First-principles data

Q: What does r²SCAN+rVV10 give for a W atom (in C5O5W; bonded to 5 C, and to O of the surface) of the adsorbed product of the step W(CO)6 → W(CO)5* + CO on hydroxylated monoclinic HfO2(-111), with 2.3 terminal OH and 2.3 bridging OH per nm² (coverage 0.76 per nm²) (remark: the product may have lower forms)?
A: The shortest W–C bond length is 1.97 Å, the longest W-C bond distance is 2.07 Å, the W–O(surf) bond length is 2.32 Å and the height h above the top non-H atom of the adsorbate-free slab is 1.5 Å.